| Formula | Symmetry | System | Theory | Result |
|---|---|---|---|---|
| HfZrN₂ | #150 | - | DFT-LDA | density of states N(E) averaged over approximately EF ± 0.4 eV 0.549 states/eV per atom |
| RbY₂TlS₄ (112̄0) | #187 | 4.0 Å film | HSE | electron affinity χ 2.2 eV |